Simulation summary

We ran r²SCAN+SOC on orthorhombic Ga3NiPt4Y2 (C222) and found that its mean density of states in a window of roughly ±0.4 eV centred on EF is 0.516 states/eV per atom.
We ran rev-vdW-DF2 on neutral interstitial bismuth in cubic Bi4Ba3O12 (Im-3) (38 atoms/cell) and found that its mean density of states in a window of roughly ±0.4 eV centred on EF is 0.088 states/eV per atom.
We ran DFT (r2SCAN) on a neutral tungsten antisite on the molybdenum site (site 3 of 3) in orthorhombic Mo5W7 (Cmmm) (24 atoms/cell) and found that its mean density of states in a window of roughly ±0.4 eV centred on EF is 0.504 states/eV per atom.
When a nickel substitutional on zinc in tetragonal ZnPdLaGe2 (I-4m2) (substitution level 1/5) is calculated with DFT (r2SCAN), the mean density of states in a window of roughly ±0.4 eV centred on EF is 0.336 states/eV per atom.
When a neutral zirconium vacancy in trigonal NbZrTe4 (P-3m1) (24 atoms/cell) is calculated with HSE06+D3(BJ), the mean density of states in a window of roughly ±0.4 eV centred on EF is 0.550 states/eV per atom.
We ran MS-PBEl on a neutral gold vacancy in hexagonal Zn4AuHf (P6/mmm) (36 atoms/cell) and found that its mean density of states in a window of roughly ±0.4 eV centred on EF is 0.362 states/eV per atom.
When a neutral zinc antisite on the magnesium site in orthorhombic Zn2MgSr5 (Fmmm) (32 atoms/cell) is calculated with hybrid DFT (HSE06), the mean density of states in a window of roughly ±0.4 eV centred on EF is 0.940 states/eV per atom.
When Fe substituting for Pt (next to 8 Pt and 4 Y) in YMnPt6 (P4/mmm) (1 in 24) is calculated with HSE12, the mean density of states in a window of roughly ±0.4 eV centred on EF is 0.363 states/eV per atom, the spin polarization near the Fermi level is -16.42 %, the net magnetic moment of the simulation cell (spin only) is 27.97 μB and the largest local spin magnetic moment μ_spin is 4.470 μB.
When a vanadium substitutional on tungsten (site 2 of 2) in hexagonal Co3Ru3W2 (P-6m2) (substitution level 1/6) is calculated with DFT (r2SCAN), the mean density of states in a window of roughly ±0.4 eV centred on EF is 0.910 states/eV per atom.
When Zn substituting for Co in ScCoSn4 (Fmmm) (1 in 4) is calculated with optB88-vdW, the mean density of states in a window of roughly ±0.4 eV centred on EF is 0.603 states/eV per atom.
When a neutral N vacancy (next to 2 Ti and 4 W) in Ti2TaW3N6 (Pmm2) (24-atom cell) is calculated with hybrid DFT (HSE06), the mean density of states in a window of roughly ±0.4 eV centred on EF is 0.147 states/eV per atom.
When IrCu7 (Fm-3m) is calculated with r²SCAN+SOC, the mean density of states in a window of roughly ±0.4 eV centred on EF is 0.476 states/eV per atom.
We ran DFT (r2SCAN) on a neutral Al vacancy (14-fold site) in Ru3CoNi2Al6 (I4/mmm) (24-atom cell) and found that its mean density of states in a window of roughly ±0.4 eV centred on EF is 0.415 states/eV per atom.
When Nb substituting for Ta (3-fold site) in Ta3InB2 (P63/mmc) (1 in 18) is calculated with DFT (PBEsol), the mean density of states in a window of roughly ±0.4 eV centred on EF is 0.294 states/eV per atom.
We ran hybrid DFT (HSE06) on PtPd3Te8 (P-3m1) and found that its mean density of states in a window of roughly ±0.4 eV centred on EF is 0.359 states/eV per atom.
When GaTi4C3 MAX phase is calculated with DFT-LDA, the mean density of states in a window of roughly ±0.4 eV centred on EF is 0.258 states/eV per atom.